MgCdSe2O8 [C2/m, monoclinic] / GGA-PBE / average nearest-neighbor distance around Mg (CN = 6) 2.119 Å / average nearest-neighbor distance around Cd (CN = 6) 2.352 Å
high-temperature clinoenstatite (MgSiO3) [C2/c] / GGA-PBEsol / average nearest-neighbor distance around Mg (CN = 6) 2.108 Å